Calculated properties

Formula & Space group & Case & Functional & Formation energy [eV atom⁻¹] & observed \\
\hline
LuPdGa & Pnma, no. 62 & - & r2SCAN & -0.9 & - \\
BaCuBi & P63/mmc & - & r2SCAN+rVV10 & -0.7 & - \\
ScNiPH & P-6m2 & - & r2SCAN & -1.0 & - \\
TlIF4 & C2/m & - & HSE06 & -1.6 & - \\
Ni₂PdB & Pnma, no. 62 & no spin & r2SCAN & -0.2 & - \\
NaBiTeS & R3m, no. 160 & - & vdW-DF3-opt2 & -0.7 & - \\
SiO₂ & C2/m, no. 12 & - & r2SCAN+rVV10 & -3.0 & SiO2 (alpha quartz, P3121): formation enthalpy -910.7 kJ/mol (single crystal, 298.15 K) \\
CsGe2Br5 & Cm & - & HSE06+D3 & -1.0 & - \\